At the r2SCAN meta-GGA level, the (101) surface of Ti5V4C6 (space group P21/m) shows a surface energy γ of 2.15 J m-2.

At the r2SCAN meta-GGA level, a (0001)-oriented surface of Hf6Rh7As3Te4 (space group R3) (remark: may be polar) shows a surface energy γ of 1.50 J m-2.

According to r2SCAN+rVV10, the (210) surface of BaCu2Te2 (space group Pnma) (remark: may be polar) has a surface energy γ of 0.57 J m-2.

According to r2SCAN meta-GGA, a (310)-oriented surface of Cu3Sb2Te3 (space group Pmmn) has a surface energy γ of 0.35 J m-2.

According to r2SCAN meta-GGA, a (101)-oriented surface of Li2SrBr4 (space group Imma) has a surface energy γ of 0.15 J m-2.

At the r2SCAN meta-GGA level, the (0001) surface of SrCa3P2I2 (space group R-3m) shows a surface energy γ of 0.34 J m-2.

At the r2SCAN+rVV10 level, a (106)-oriented surface of CdZn2Sn3N6 (space group I-4) shows a surface energy γ of 1.87 J m-2.

According to r2SCAN meta-GGA, a (02-21)-oriented surface of Pt7GaO15F (space group R3) has a surface energy γ of 1.63 J m-2.